clean Pt(111), MoO2Cl2 adsorbed on a full inhibitor layer of butanethiol (bound by BuSH → C4H9S* + ½ H2; 5.4 per nm²), less one molecule per cell,, surface cell area 1.67 nm²; r²SCAN+rVV10 (remark: it binds more strongly between the inhibitors; the adsorbed precursor is ionized, so this holds only at about one per cell); shortest distance from the molecule's Cl to the surface's Pt: 3.39 Å; height of the precursor's Mo above the undisturbed layer's top heavy atom: -1.5 Å; net Bader charge of the adsorbed molecule: -0.50 e